Hg2Zn5Te7 (I-4m2), neutral Te-on-Zn antisite (site 2 of 3), 28-atom cell; DSH; computed widest gap near the Fermi level 1.017 eV; computed gap between filled and empty levels 1.017 eV